First-principles data

nickel at the Σ9 (221)[1-10] symmetric tilt grain boundary in fcc copper, solute replacing Cu at 1.6 Å from the GB plane, coverage of 1 atom per 0.77 nm²
functional: r2SCAN meta-GGA
remark: this method missed its lab check
segregation energy from a substitutional site in bulk Cu (negative if bound): 0.08 eV